First-principles data

orthorhombic Al4Np (100) (Imma) (film 4.4 angstroms in thickness) was studied in r2SCAN (remark: not the ground state), where its surface energy σ equals 1.24 J/m2.

tetragonal Al2YLa (I4/mmm) was studied in HSE06, where its calculated band-gap energy equals 0.00 eV.